First-principles data

- wurtzite ZnO co-doped with Na (16.7% of cation sites) and Y (16.7% of cation sites), stress-free, one quasi-random Zn32Na8Y8O48 cell: HSE06 (remark: not checked against measurements) open-circuit LA velocity along c, v$_{L}$^D 5.50 km/s